{"compound": "SrCaAgBi", "space_group": "F-43m", "system": "neutral Bi-on-Sr antisite, 32-atom cell", "method": "ωB97X", "remark": "doubtful: the k-mesh, or the interpolation on it, may be too coarse", "computed largest energy gap near the Fermi level [eV]": 3.526, "computed gap between the highest occupied and lowest unoccupied levels [eV]": 3.526, "total spin magnetic moment of the cell [μ_B]": 3, "maximum spin magnetic moment on a single atom [μ_B]": 0.162}
{"compound": "Hg4ZnSe2Te3", "space_group": "Imm2", "system": "neutral Te vacancy defect (site 1 of 3), 30-atom cell", "method": "HSEsol", "computed largest energy gap near the Fermi level [eV]": 0.779, "computed gap between the highest occupied and lowest unoccupied levels [eV]": 0.779}
{"compound": "enargite Cu3AsS4", "system": "Sb incorporated on the Cu sublattice (site 1 of 2), 1 in 12", "method": "r²SCAN+rVV10", "computed largest energy gap near the Fermi level [eV]": 0.272, "computed gap between the highest occupied and lowest unoccupied levels [eV]": 0.272, "lab value": "undoped Cu3AsS4 (enargite, Pmn21): band gap = 1.28 eV"}
{"compound": "MgVO3", "space_group": "Cmcm", "method": "DD-PBE0", "remark": "doubtful", "computed largest energy gap near the Fermi level [eV]": 5.077}
{"compound": "LiNbO2", "space_group": "P63/mmc", "system": "Se substituting for O, 1 in 16", "method": "DD-PBE0", "computed largest energy gap near the Fermi level [eV]": 2.181, "computed gap between the highest occupied and lowest unoccupied levels [eV]": 2.181}
{"compound": "CdHgSSe", "space_group": "Cm", "system": "neutral Se vacancy defect (next to 3 Cd and 1 Hg), 32-atom cell", "method": "r2SCAN meta-GGA", "computed largest energy gap near the Fermi level [eV]": 0.874, "computed gap between the highest occupied and lowest unoccupied levels [eV]": 0.874}
{"compound": "WMo3S2Te6", "space_group": "Pmm2", "system": "neutral S-on-Te antisite defect (site 1 of 3), 24-atom cell", "method": "HSE06 hybrid DFT", "computed largest energy gap near the Fermi level [eV]": 0.953, "computed gap between the highest occupied and lowest unoccupied levels [eV]": 0.953}
{"compound": "Cd2Zn3SSe4", "space_group": "R3m", "system": "neutral Zn vacancy defect (site 1 of 3), 30-atom cell", "method": "DFT-LDA", "computed largest energy gap near the Fermi level [eV]": 0.661, "computed gap between the highest occupied and lowest unoccupied levels [eV]": 0.000}